Computed values

Task: estimate the ωB97M-V/SMD//B3LYP-D4 with no outer waters result for [Hf(C₃H₂O₄)(OH)₃(H₂O)]− in water (distorted octahedral, singlet, ligand bound by 2 carboxyl O; ligand, in any protonation state: malonate).
Answer: HOMO energy -9.946 eV, LUMO energy (may be a diffuse state) 0.718 eV, continuum solvation energy -344.4 kJ/mol and dipole moment (about the center of mass) 12.82 D

Task: estimate the RPBE result for substitutional Mo at the Ni site of the Σ5 (310)[001] symmetric tilt grain boundary in CsCl-type NiAl (Γ = 1/0.78 atoms/nm²) (remark: not checked against measurements).
Answer: segregation energy from a substitutional site in bulk NiAl (negative if bound) (most stable site) -1.02 eV

Q: What does B3LYP-D4/C-PCM with no outer waters give for the C₆H₁₅NO₃ molecule in water (singlet, protonated at alcohol O ×3; ligand, in any protonation state: triethanolamine)?
A: The O-H bond length of the most positive H is 0.968 Å and the zero-point energy is 579.6 kJ/mol.

Task: estimate the DFT-PBEsol result for t-Hf₀.₅Zr₀.₅O₂:Sc (P42/nmc) with 18.8% Sc on the cation sublattice and 4.69% charge-compensating V_O on the O sublattice (unstressed, disorder represented by a single Hf₁₃Zr₁₃Sc₆O₆₁ quasirandom cell) (remark: the same calculation in r2SCAN+rVV10 missed its lab check; the tetragonal cell is distorted, and is tetragonal only on average; nearer to cubic than to tetragonal).
Answer: mean static permittivity (at fixed strain) 33.3, lowest principal static permittivity (at fixed strain) 27.5, middle principal static permittivity (at fixed strain) 32.5 and highest principal static permittivity (at fixed strain) 39.9